First-principles data

Compound & System & Functional & Remark & ECN of B & Maximum B displacement from the ideal position [Å] & Maximum O displacement from the ideal position [Å] & Average H–ligand bond length [Å] & Shortest nearest-neighbour bond length at H sites [Å] & ECN of H \\
\hline
anatase TiO2 with 1 B for Ti and 1 interstitial H in 16 formula units & lowest arrangement found, stress-free, space group P1 & r²SCAN+rVV10 & not checked against measurements & 3 & 1.13 & 0.40 & 0.996 & 0.996 & 1 \\